When Mn on Ga's site next to Sc on Ga's site in wurtzite GaN in P63mc (charge 0, spin 2, about Cs symmetry, nucleus: Ga with 4 N at 1.94 to 1.95 Å, 3.13 Å from the atom with the most spin, mean of 2 alike) is calculated with PBEsol on HSE06 geometries, the C$_Q$(⁶⁹Ga) is -2.81 MHz and the ∫(ρ↑ − ρ↓) dV over the atom's Voronoi cell is 0.014 electrons.